Simulation summary

crystal  symmetry  case  functional  remark  result
MeOH adsorbed on hydroxylated α-Al2O3(1-102), with 4.1 terminal OH and 4.1 bridging OH per nm²  -  coverage 0.82 per nm², intact  r2SCAN+rVV10  not checked against measurements  adsorption energy, defined as E(adsorbate/surface) − E(surface) − E(free adsorbate) -1.86 eV
amorphous ternary oxide containing indium and zinc in a mole ratio of 2 to 1  -  O atom (bonded to 2 In and 1 Zn; 2.86 Å from the defect) at two interstitial H from a split H2 (charge 0; as one H on metal and a hydroxyl; the metals nearest to either H are Zn at 1.6 Å, Zn at 1.7 Å, In at 2.6 Å, Zn at 2.6 Å and In at 2.6 Å)  DFT (r2SCAN)  not checked against measurements; a learned potential made the glass; with the core hole its sign may differ  O 1s XPS binding energy shift (initial-state approximation) referenced to the mean of all O sites in the defect-free film -0.23 eV; initial-state ΔBE(O 1s) vs. the same atom without the defect -0.05 eV
gaseous In(allyl)Me2  -  name: (allyl)dimethylindium  B2GP-PLYP-D3(BJ)//ωB97X-D3(BJ)  not checked against measurements  adiabatic electron affinity (AEA) 0.45 eV; vertical photodetachment energy of the anion 1.12 eV
cubic scandium trialuminide  Pm-3m  free-standing 3.07 nm thick (111) film, thickness: 13 atomic layers, adsorbate: O (ordered, top side only), coverage: 3.5 atoms/nm²  DFT (r2SCAN)  not checked against measurements  E_ads per O atom (vs. ½ O2, negative = exothermic, ZPE excluded) -4.84 eV
aqueous cleavage of the Si-H bond of Si-H at a corner of a ten-atom cage cut from silicon and capped with H, as on a (111) face (a cluster model of silicon) by OH⁻ with N(CH3)4⁺  -  associative mechanism, 3 additional explicit waters, preformed etchant complex at 1 mol/L  PBE0-D3(BJ)/SMD//B3LYP-D4  this method missed its lab check  Gibbs energy of activation at 25 °C taken as the largest increase from the reactants or any preceding minimum 67.1 kJ mol⁻¹; log10 of the Eyring rate constant per bond (s⁻¹) at 25 °C and 1 M preassociated etchant 1.0
Cu  Fm-3m  randomly placed Mo atoms on Cu sites, 5.8 per 100 lattice sites, begun with parallel moments  LDA on PBEsol geometries  relaxed without spin  g(EF), electronic density of states per atom at the Fermi level 0.42 states/(eV atom)
amorphous ternary oxide containing indium and gallium in a mole ratio of 3 to 1  -  In atom (with a share of the trapped electrons; neighbours O at 2.07, 2.10, 2.11 and 2.54 Å; nearest metal Ga at 2.67 Å; 1.87 Å from the defect) at an O vacancy holding one H (charge -1; as H on metal; the missing O was bonded to 3 In and 1 Ga; nearest metals Ga at 1.7 Å, In at 1.9 Å, In at 2.4 Å, In at 2.5 Å and In at 3.6 Å)  DFT (r2SCAN)  a learned potential made the glass; it may ionize in a larger cell; metals trap two of the electrons, and in HSE06 such forms are almost never as stable as charge +1  change in s-orbital occupation in the atomic sphere relative to the same atom in the defect-free structure 0.08
InGaZnO4  P2/m  N on O's site next to Sn on In's site, with its cations ordered, on the In site with 6 O neighbours at a mean 2.19 Å and the O site with 1 Ga + 3 In neighbours at a mean 2.15 Å, net spin 1 μB at charge +1 and 0 μB at charge 0  DFT (r2SCAN)  the pair isn't bound at some charges; from an extrapolated curve; such values missed their lab check  lattice relaxation energy in charge state +1, starting from the relaxed structure of charge state 0 0.70 eV; SHR in charge state +1, from the geometry of charge state 0 21
amorphous ternary oxide containing indium and gallium in a mole ratio of 1 to 5  -  Ga atom (neighbours O at 1.83, 1.84, 1.99 and 2.26 Å; H at 1.57 Å; nearest metal In at 3.05 Å; 1.57 Å from the defect) at interstitial H (charge -1; as H on metal; nearest metals Ga at 1.6 Å, In at 2.1 Å, Ga at 3.0 Å, Ga at 3.0 Å and Ga at 3.3 Å)  DFT (r2SCAN)  such values missed their lab check; a learned potential made the glass; usually not the lowest form at this charge; the sign means little, as η is near 1  ⁷¹Ga quadrupolar coupling constant C_Q -24.7 MHz; asymmetry parameter of the nuclear quadrupole interaction 0.93
gaseous Co(acac)(CO)⁻  -  doublet, anion of: (acetylacetonato)(carbonyl)cobalt  ωB97X-D3(BJ)  -  shortest central atom–ligand distance d(Co–O) 2.040 Å; maximum Co–O distance (central atom to ligand) 2.166 Å; Co–C distance (center to ligand) 1.685 Å; C-Co-O bond angle (min.) 125 °; max. bond angle C-Co-O 149 °; angle O-Co-O 86 °
cubic zinc telluride  F-43m  Sb_Zn, +1 charge state, excluding phonon scattering by free carriers  HSE06 (partly with r2SCAN force constants) + T-matrix and Boltzmann transport  the same calculation in r2SCAN missed its lab check on dopants that give free carriers; the defect's scattering is probably a little low; from a small supercell, whose images affect the defect strongly  number density of defects degrading the 300 K lattice thermal conductivity by 10% 9.3e+17 cm⁻³; number density of defects degrading the 300 K lattice thermal conductivity by 50% 4.1e+19 cm⁻³
(11-20)-oriented α-AlF3  -  reaction Al* + 3 F* + 2 HI(g) → Al vacancy + AlFI2(g) + 2 HF(g) at a top Al atom (originally bonded to 5 F), 1.39 nm² slab cell  RPBE//r2SCAN+rVV10  r2SCAN+rVV10 missed its lab check on which materials etch  overall reaction energy, normalised to the number of atoms removed 2.79 eV
TaC  Fm-3m  Br migration by the interstitial mechanism, at rest Br takes a site of C and pushes that atom out, under 1 bar of Br2, as if the solution stayed dilute and no compound formed  r2SCAN+rVV10 + harmonic transition-state theory on rescaled r2SCAN geometries and vibrations  not checked against measurements; the small cell strains the interstitial, raising its energy; the small cell strains the saddle, raising its energy; a lower path may have been missed  log₁₀[Φ/(atoms m⁻¹ s⁻¹)] at 100 °C -185.2; log₁₀[Φ/(atoms m⁻¹ s⁻¹)] at 400 °C -95.0; log₁₀[Φ/(atoms m⁻¹ s⁻¹)] at 800 °C -53.2
C  Fd-3m  Mg on C's site next to O on C's site, charge -2, Cs symmetry, atom: the defect's O, with 2 C and 1 Mg as neighbours  DFT (r2SCAN)  -  highest single-atom vibrational wavenumber with all other atoms frozen 971 cm-1; single-atom vibrational frequency along the axis of intermediate stiffness with all other atoms frozen 942 cm-1; single-atom vibrational frequency in the softest direction with all other atoms frozen 455 cm-1
bare hexagonal La2O3(0001)  -  surface O atom (bonded to H and 3 La; 0.5 Å above the adsorbate-free surface's top heavy atom) beside reacted H2S (split into SH (on La) and H (on O)), coverage 0.83 per nm²  PBEsol ΔSCF on r2SCAN+rVV10 geometries  its lab check passed, but had no case like this; the substrate's O line converged slowly; other products may be lower; a little less sure, as it converged slowly  oxygen 1s core-electron binding energy shift (ΔCEBE) from the same level in the substrate 2.64 eV
reactant complex of the gas-phase abstraction MoO2(acac)2 + CH3 → MoO2(CH3C(O)CHC(CH2)O)(acac) + CH4  -  doublet; acac: acetylacetonate  r2SCAN-D4//ωB97X-D3(BJ)  not checked against measurements  relative enthalpy at 298 K (vs. separated reactants) -6.9 kJ mol⁻¹